At the r2SCAN level, the titanium tungsten nitride Ti₃WN₄ (Pm3̄m) shows a shear elastic modulus of 172 GPa, a Young's modulus E of 438 GPa, a Poisson's ratio ν of 0.27, a volumetric mass density of 8.28 g/cm^3, a bulk modulus (K) of 322 GPa and a Ranganathan–Ostoja-Starzewski anisotropy index of 0.39.
According to r2SCAN, ZrPd₅Al₄ intermetallic (P4/mmm) has an abs. cross section per particle volume (small sphere in water, 400–700 nm) of 31 μm²/μm³ and an abs. cross section per particle volume (small sphere in water, 700–1350 nm) of 3.8 μm²/μm³.